Computed values

formula & system & functional & remark & result \\
\hline
intact Si–O bond close to the interface of SiO$_{2}$ on Si$_{0.5}$Ge$_{0.5}$(001) strained to the Si lattice & 0.8 Å into the amorphous SiO2 from interface 1, total charge 0, reaction: Si-O + HF → Si-F + H-O & HISS & one path at one site in one model; an end point may not be fully relaxed; not checked against measurements & E$_{a}$ (forward) 1.76 eV; E$_{a}$,rev 0.41 eV; ΔE = E$_{final}$ − E$_{initial}$ 1.36 eV \\
Cl diffusion along the Σ27 (115)[1-10] symmetric tilt grain boundary in fcc Cu & - & PBEsol & the same calculation in r2SCAN missed its lab check & Cl–V pair migration energy along [1$\bar{1}$0] (Cu sites) 0.73 eV; Cl–V pair migration energy along [55$\bar{2}$] (Cu sites) 0.99 eV; Cl interstitial/interstitialcy migration energy, [1$\bar{1}$0] direction 0.32 eV; Cl interstitial/interstitialcy migration energy, [55$\bar{2}$] direction 1.35 eV \\
adsorbate-free anatase TiO$_{2}$(101) & reaction SiH3(NiPr2) → SiH3* + NiPr2* (dissociative adsorption), 1.16 nm² supercell & r2SCAN+rVV10 & charges from the smooth valence density & Bader charge summed over the atoms from the gas phase, transition state 0.26 e; total Bader charge of the atoms that came from the gas, with the products adsorbed 0.53 e \\
monoclinic hafnia & vacancy-Ba pair (VO–BaHf), O site surrounded by 3 Hf atoms averaging 2.08 Å away, m$_{tot}$(q = +1) = 1 μB, m$_{tot}$(q = 0) = 0 μB & r2SCAN + one-dimensional multiphonon theory with HSE06 coupling & one charge is never the lowest (negative U); the host also self-traps holes; from an extrapolated curve; such values missed their lab check badly, and real capture can be far faster & direct NMP hole capture cross section, 300 K, charge state 0 8.3e-16 cm² \\
O diffusion along the Σ7 (321)[-111] symmetric tilt grain boundary in bcc Mo & - & r2SCAN & this method missed its lab check & activation energy for diffusion along [$\bar{1}$11] (including any defect formation energy) 0.46 eV; activation energy for diffusion along [1$\bar{4}$5] (including any defect formation energy) 2.52 eV \\
SiH2(NEt2)2 adsorbed on bare β-Ga2O3(010) & non-dissociative adsorption, θ = 0.49 nm⁻² & rev-vdW-DF2//r2SCAN+rVV10 & not checked against measurements; partly dissociated, with a bond stretched by over 18%; the surface is metastable, as it has a lower form; at best metastable, as a reacted form is lower in r2SCAN+rVV10 & E$_{ad}$ (negative values indicate attraction to the surface) -2.58 eV \\
bare Ge(100) p(2×2) surface with tilted dimers & N atom (in H3N2; bonded to H and N, and to Ge of the surface) of the adsorbed product of the step N2H4 → NHNH2* + H* (N2H4 dissociates at a bond to H), surface concentration Γ = 0.78 nm⁻² & HSE06 ΔSCF on r2SCAN+rVV10 geometries & the product may have lower forms & E$_{B}$(N 1s) (adsorbate-free surface E$_{vac}$ = 0, calibrated to one experimental line) 404.11 eV \\
gas-phase oxidative addition Ru(CH3)Cp(CO) + GeH4 → RuH(GeH3)(CH3)Cp(CO) & - & collision theory for hard spheres 5 Å across & not checked against measurements; no saddle was found, and the real rate may be far lower; may be far slower at low pressure & upper bound on log10(k$_{∞}$/cm³ molecule⁻¹ s⁻¹) at 100 °C -9.5; upper bound on log10(k$_{∞}$/cm³ molecule⁻¹ s⁻¹) at 200 °C -9.5; upper bound on log10(k$_{∞}$/cm³ molecule⁻¹ s⁻¹) at 300 °C -9.4; upper bound on log10(k$_{∞}$/cm³ molecule⁻¹ s⁻¹) at 400 °C -9.4 \\